First-principles data

At the rev-vdW-DF2 level, a neutral vacant S site (next to 3 In and 1 Zn) in hexagonal In$_{2}$ZnS$_{4}$ (space group P6$_{3}$mc) (42-atom simulation cell, with respect to the elemental phases) shows a formation energy of 1.80 eV. According to r²SCAN, neutral interstitial H in Zn$_{2}$CuTi$_{3}$ (space group P4/mmm) (24-atom simulation cell, with respect to the elemental phases) has a formation energy of -0.50 eV. At the GGA-PBEsol level, a neutral Se antisite on the S site (site 3 of 4) in MoW$_{3}$S$_{4}$Se$_{2}$Te$_{2}$ (space group P3m1) (48-atom simulation cell, with respect to the elemental phases) (remark: doubtful: it includes the strain energy of another functional's geometry) shows a formation energy of 0.48 eV. At the GGA-PBEsol level, a neutral Hf antisite on the Zr site in ZrHf$_{4}$C$_{4}$N (space group R3m) (40-atom simulation cell, with respect to the elemental phases) shows a formation energy of -0.06 eV. At the PET-MAD-S 1.6 (machine-learned potential) level, a neutral B interstitial in Rh2Ga5 (space group P-1) (28-atom cell, Ga-rich) shows a formation energy of 1.50 eV. At the DFT-LDA level, a neutral vacant F site (4-fold site) in cotunnite-type CaF$_{2}$ (24-atom cell, Ca-rich growth conditions) (remark: doubtful: it includes the strain energy of another functional's geometry) shows a formation energy of 0.95 eV. According to DFT-LDA, a neutral In vacancy (site 2 of 2) in In2Al2P3As (space group P3m1) (32-atom cell, from the pure elements) (remark: doubtful: it includes the strain energy of another functional's geometry) has a formation energy of 4.11 eV. According to GGA-PBEsol, a neutral Cu vacancy in Ni5CuGe2 (space group Pbam) (32-atom cell, from the pure elements) has a formation energy of 0.89 eV. At the DFT-LDA level, a neutral vacant K site in NaKCsP (space group P$\bar{3}$m1) (32-atom simulation cell, with respect to the elemental phases) (remark: doubtful: it includes the strain energy of another functional's geometry) shows a formation energy of 1.34 eV. At the GGA-PBEsol level, a neutral Br antisite on the Pb site (site 1 of 2) in Pb$_{2}$NaCsBr$_{6}$ (space group R3) (40-atom simulation cell, with respect to the elemental phases) (remark: doubtful) shows a formation energy of 3.14 eV. At the SevenNet-l3i5 (machine-learned potential) level, a neutral vacant Ti site (site 3 of 3) in CoRu$_{3}$TaTi$_{3}$ (space group P4mm) (32-atom simulation cell, with respect to the elemental phases) shows a formation energy of 2.62 eV. At the optB86b-vdW level, a neutral Si antisite on the Fe site in Fe$_{8}$Mn$_{3}$Si$_{5}$ (space group Pm$\bar{3}$m) (32-atom simulation cell, with respect to the elemental phases) (remark: doubtful: it includes the strain energy of another functional's geometry) shows a formation energy of 2.05 eV. According to optPBE-vdW, a neutral Cr-on-Ir antisite (site 2 of 2) in TiCrIr6 (space group P-6m2) (24-atom cell, from the pure elements) (remark: doubtful: it includes the strain energy of another functional's geometry) has a formation energy of 0.36 eV. According to r²SCAN, a neutral vacant Cu site in CuAu$_{3}$Mg$_{4}$ (space group R$\bar{3}$m) (32-atom simulation cell, with respect to the elemental phases) has a formation energy of -0.09 eV. At the HSE level, a neutral vacant In site (next to 1 Hg and 5 Te) in HgIn$_{4}$Te$_{3}$ (space group P2/c) (32-atom simulation cell, with respect to the elemental phases) (remark: doubtful: it includes the strain energy of another functional's geometry) shows a formation energy of 0.51 eV. At the PET-OMat-S (machine-learned potential) level, a neutral vacant Sb site (site 5 of 6) in AlGa$_{7}$As$_{2}$Sb$_{6}$ (space group Pm) (32-atom simulation cell, with respect to the elemental phases) shows a formation energy of 2.36 eV. According to HSE, a neutral Sn vacancy (site 2 of 3) in SnSi3 (space group P3m1) (36-atom cell, Si-rich) (remark: doubtful: it includes the strain energy of another functional's geometry) has a formation energy of 3.78 eV. At the HSE level, a neutral Al antisite on the Ti site (site 3 of 5) in Al$_{2}$NbTi$_{5}$C$_{4}$ (space group P3m1) (48-atom simulation cell, with respect to the elemental phases) (remark: doubtful: it includes the strain energy of another functional's geometry) shows a formation energy of 1.95 eV. According to r2SCAN+rVV10, a neutral Sc vacancy (14-fold site) in Sc9Al3N2 (space group P-3m1) (28-atom cell, from the pure elements) (remark: doubtful: it includes the strain energy of another functional's geometry) has a formation energy of 2.69 eV. At the DFT-LDA level, a neutral Hf vacancy in Hf2Zr2NbS10 (space group P-3m1) (45-atom cell, from the pure elements) (remark: doubtful: it includes the strain energy of another functional's geometry) shows a formation energy of 7.52 eV. At the r²SCAN level, a neutral vacant W site in WLuO$_{4}$Cl (space group P$\bar{1}$) (28-atom simulation cell, with respect to the elemental phases) (remark: doubtful: it includes the strain energy of another functional's geometry) shows a formation energy of 13.29 eV. According to PET-OMat-S (machine-learned potential), a neutral vacant Ir site (site 3 of 3) in Ir$_{5}$Mo$_{4}$Mg (space group P4/mmm) (40-atom simulation cell, with respect to the elemental phases) has a formation energy of 3.42 eV. According to GGA-PBEsol, a neutral Ag antisite on the Sb site (site 1 of 2) in AgSbTe$_{2}$ (space group P$\bar{3}$m1) (36-atom simulation cell, with respect to the elemental phases) has a formation energy of -0.30 eV. At the WC level, a neutral Te antisite on the I site in a sheet of CoTeI (36-atom simulation cell, with respect to the elemental phases) (remark: doubtful: it includes the strain energy of another functional's geometry) shows a formation energy of 1.16 eV.